First-principles data

At the GGA-PBEsol level, a Ge substitutional on Ru in orthorhombic RuB2 (substituted fraction x = 1/8) shows a D(E) averaged from about 0.4 eV below to about 0.4 eV above EF of 0.287 states/eV per atom.

According to r2SCAN+SOC, AuIn2 [Fm-3m] has a D(E) averaged from about 0.4 eV below to about 0.4 eV above EF of 0.301 states/eV per atom.

At the r2SCAN+D3(BJ)-ATM level, As substituting for C in Ge5Si2C [Cmm2] (1 in 4) shows a D(E) averaged from about 0.4 eV below to about 0.4 eV above EF of 0.154 states/eV per atom.

At the HSE03+SOC level, trigonal Ag2Al3 [P-3m1] shows a D(E) averaged from about 0.4 eV below to about 0.4 eV above EF of 0.277 states/eV per atom.

At the r2SCAN+rVV10 level, a Cd substitutional on In (next to 1 Ag, 6 In and 4 Ni) in trigonal Ni5AgIn9 [P31m] (5.56% Cd doping) shows a D(E) averaged from about 0.4 eV below to about 0.4 eV above EF of 0.311 states/eV per atom.

According to WC, hexagonal YNi2Ga [P6_3/mmc] has a D(E) averaged from about 0.4 eV below to about 0.4 eV above EF of 0.612 states/eV per atom.

According to MGGAC, a Sb substitutional on Sn (site 3 of 5) in orthorhombic Sn5Ge9 [Imm2] (substituted fraction x = 1/10) has a D(E) averaged from about 0.4 eV below to about 0.4 eV above EF of 0.201 states/eV per atom.

According to r²SCAN, a neutral vacant Au site (site 2 of 3) in tetragonal CrAu3 [I4/mmm] (32-site supercell) has a D(E) averaged from about 0.4 eV below to about 0.4 eV above EF of 0.301 states/eV per atom, a M_tot per cell of 0.000 Bohr magnetons and a highest spin moment of any atom of 3.980 Bohr magnetons.

At the GGA-PBEsol level, Sr2Cu2SbAs [Imma] shows a D(E) averaged from about 0.4 eV below to about 0.4 eV above EF of 0.162 states/eV per atom and a mixing energy relative to SrCuAs and SrCuSb in the P4/nmm structure of 7.140 meV per atom.

According to DFT-LDA, a neutral vacant S site (site 1 of 3) in monoclinic NbPtS3Se [Pm] (24-site supercell) has a D(E) averaged from about 0.4 eV below to about 0.4 eV above EF of 0.366 states/eV per atom.

According to vdW-DF, orthorhombic BaNb6AgO9 [I2_12_12_1] (dopants far apart) has a D(E) averaged from about 0.4 eV below to about 0.4 eV above EF of 0.358 states/eV per atom.

At the r²SCAN level, a neutral Ti vacancy (next to 12 Fe and 4 Ti) in Ti3Fe8Pt [P3m1] (36-atom cell) (remark: doubtful) shows a D(E) averaged from about 0.4 eV below to about 0.4 eV above EF of 0.735 states/eV per atom, a near-EF spin polarization of -42.57 %, a M_tot per cell of 49.5 Bohr magnetons and a highest spin moment of any atom of 2.703 Bohr magnetons.

At the optB86b-vdW level, hexagonal YbAgBi [P6_3mc] (remark: doubtful) shows a D(E) averaged from about 0.4 eV below to about 0.4 eV above EF of 0.119 states/eV per atom.

According to HSE, hexagonal Mg2NiSi [P6_3/mmc] has a D(E) averaged from about 0.4 eV below to about 0.4 eV above EF of 0.249 states/eV per atom.

At the optPBE-vdW level, tetragonal CaPdIn6 [P4/mmm] shows a D(E) averaged from about 0.4 eV below to about 0.4 eV above EF of 0.399 states/eV per atom.

At the GGA-PBEsol level, a Ni substitutional on Co (site 2 of 2) in orthorhombic NbWIr3Co3 [Amm2] (substituted fraction x = 1/12) shows a D(E) averaged from about 0.4 eV below to about 0.4 eV above EF of 0.726 states/eV per atom, a near-EF spin polarization of -0.22 %, a M_tot per cell of 0.774 Bohr magnetons and a highest spin moment of any atom of 0.155 Bohr magnetons.

According to r²SCAN, a neutral vacant Sr site (14-fold site) in hexagonal Ba2Sr3In5Sn [P-6m2] (33-site supercell) has a D(E) averaged from about 0.4 eV below to about 0.4 eV above EF of 0.403 states/eV per atom.

According to GGA-PBEsol, a Mg substitutional on Ag in rhombohedral Sc4Ag2CuAl [R-3m] (substituted fraction x = 1/8) has a D(E) averaged from about 0.4 eV below to about 0.4 eV above EF of 0.894 states/eV per atom.

At the HSE level, Al substituting for Ge (4-fold site) in SrAu2Ge2 [Cmme] (1 in 12) shows a D(E) averaged from about 0.4 eV below to about 0.4 eV above EF of 0.337 states/eV per atom.

According to OFR2, a neutral vacant Ta site (site 2 of 2) in trigonal Hf3Ta2S3Se7 [P3m1] (45-site supercell) has a D(E) averaged from about 0.4 eV below to about 0.4 eV above EF of 0.251 states/eV per atom.

At the HISS level, a Sn substitutional on In in orthorhombic Mg3Au2In [Pmc2_1] (substituted fraction x = 1/4) shows a D(E) averaged from about 0.4 eV below to about 0.4 eV above EF of 0.225 states/eV per atom.

According to HISS, a Cu substitutional on Al (next to 4 Al and 8 Ni) in orthorhombic Ni5Al3 [Cmmm] (substituted fraction x = 1/12) has a D(E) averaged from about 0.4 eV below to about 0.4 eV above EF of 0.229 states/eV per atom.

At the BEEF-vdW level, a neutral Si vacancy in a sheet of Ti2SiAsTe2 (24-atom cell) shows a D(E) averaged from about 0.4 eV below to about 0.4 eV above EF of 0.518 states/eV per atom.

At the optB86b-vdW level, trigonal Hf2ZrRu9C3 [P-3m1] shows a D(E) averaged from about 0.4 eV below to about 0.4 eV above EF of 0.337 states/eV per atom.

According to GGA-PBEsol, a neutral native K interstitial in vacancy-ordered double perovskite K2RuBr6 (36-site supercell) has a D(E) averaged from about 0.4 eV below to about 0.4 eV above EF of 0.465 states/eV per atom, a near-EF spin polarization of -65.04 %, a M_tot per cell of 7 Bohr magnetons and a highest spin moment of any atom of 1.215 Bohr magnetons.

At the HSE06+D3(BJ) level, a neutral Sn-on-Ta antisite in TaSnSSe3 [P3m1] (24-atom cell) shows a D(E) averaged from about 0.4 eV below to about 0.4 eV above EF of 0.154 states/eV per atom.

At the HSE level, Ru substituting for Pt (site 3 of 4) in TiPt4Pd3Si8 [Pm] (1 in 8) shows a D(E) averaged from about 0.4 eV below to about 0.4 eV above EF of 0.262 states/eV per atom.

According to HSE, K substituting for La in LaPd4Se2 [P42/mnm] (1 in 4) has a D(E) averaged from about 0.4 eV below to about 0.4 eV above EF of 0.400 states/eV per atom.

At the HSE level, neutral B in an interstitial position in tetragonal MoPd6Zn [P4/mmm] (32-site supercell) shows a D(E) averaged from about 0.4 eV below to about 0.4 eV above EF of 0.310 states/eV per atom.

According to HSEsol, monoclinic TiIrRh [P2/c] has a D(E) averaged from about 0.4 eV below to about 0.4 eV above EF of 0.443 states/eV per atom.

At the HSE level, a Ca substitutional on Sr (next to 6 P and 8 Pd) in orthorhombic Sr2Pd3P3 [Immm] (25% Ca doping) shows a D(E) averaged from about 0.4 eV below to about 0.4 eV above EF of 0.228 states/eV per atom.

At the r²SCAN level, a Pb substitutional on Al in cubic Laves phase LaAl2 (substituted fraction x = 1/32) shows a D(E) averaged from about 0.4 eV below to about 0.4 eV above EF of 0.511 states/eV per atom.